Q: What does GGA-PBEsol give for CuRu4Ta2Ti3 (P4mm) (+1.6% biaxial strain parallel to (001))?
A: The V/N is 15 Å³/atom.

Q: What does MACE-MPA-0 (machine-learned potential) give for Ga2InScO6 (P-3m1) (remark: without LO-TO splitting)?
A: The highest phonon wavenumber at q = 0 (without LO–TO splitting) is 636 cm-1.

Task: estimate the optB88-vdW result for 2H-SiC (P63mc).
Answer: calculated electronic band gap 2.5 eV
Experiment gives SiC (P63mc) a band gap of 3.3 eV (2H, 298 K, indirect, approximate).

Q: What does PET-OMAD-S (machine-learned potential) give for InCuLiS3 (Imm2) (P = 3 GPa)?
A: The V/N is 17 Å³/atom.

Task: estimate the r2SCAN+rVV10 result for ordered SnS0.5Se1.5 (P-3m1).
Answer: D(E) averaged from about 0.4 eV below to about 0.4 eV above E_F 0.353 states/eV per atom

Task: estimate the GGA-PBEsol result for Ge5SiN8 (R-3m) (-1.2% uniaxial strain along [1-100]).
Answer: E(ε) − E(0) 2.121 meV atom⁻¹ and stress along the uniaxial loading direction (positive for tension) -5.615 GPa

Task: estimate the GGA-PBEsol result for AgHfGe (P-62m) (P = 2 GPa).
Answer: D(E) averaged from about 0.2 eV below to about 0.2 eV above E_F 0.615 states/eV per atom

Task: estimate the GGA-PBE result for wurtzite AlSb (P63mc) (+1.2% biaxial strain in the (11-20) plane).
Answer: a-axis length 4.426 Å, length of lattice vector c 7.320 Å, density ρ 4.016 g/cm3, mean nearest-neighbour distance 2.704 Å, shortest bond length from Al to its first coordination sphere 2.704 Å and longest Al bond length in the first coordination shell 2.730 Å
Measurements on unstrained AlSb (F-43m) find a density of 4.26 g/cm³ (300 K).

Task: estimate the GGA-PBEsol result for ordered Mg0.2Zn0.8O (C2/m) (biaxially strained by -1.5% in the (001) plane, cell otherwise fixed) (remark: without LO-TO splitting).
Answer: highest phonon wavenumber at q = 0 (without LO–TO splitting) 523 cm-1

Q: What does GGA-PBE give for NiRuGe2 (P21)?
A: The V/N is 14 Å³/atom.

Q: What does MACE-MPA-0 (machine-learned potential) give for SiSn (Imm2) (-1.2% biaxial strain in the (001) plane)?
A: The V/N is 27 Å³/atom.

Task: estimate the LDA result for SnPtAlLi (F-43m).
Answer: K_0 114 GPa

Task: estimate the SevenNet-0 (machine-learned potential) result for Al2Ga3InP6 (P3m1).
Answer: lowest q = 0 optical phonon frequency ν_opt (minus sign if imaginary) 40.06 cm-1

Q: What does TPSS give for AuPd (R-3m) (+1.2% biaxial strain parallel to (10-10))?
A: The calculated electronic band gap is 0.0 eV.

Task: estimate the EAM (force field) result for Cu2NiCo2 (Imm2) (remark: without LO-TO splitting).
Answer: highest phonon wavenumber at q = 0 (without LO–TO splitting) 289 cm-1

Task: estimate the GGA-PBEsol result for copper (Fm-3m).
Answer: K_0 170 GPa
Experimentally, it has a bulk modulus of 137 GPa (fcc).